At the rSCAN level, hafnium gallium carbide (Hf6Ga2C) (P4/mmm) (in the Ti6Ga2C lattice) shows a calculated electronic band gap of 0.00 eV. According to LDA, NbMo3Se6Te2 (P3m1) (+1.6% (0001) biaxial strain) has a calculated electronic band gap of 0.00 eV.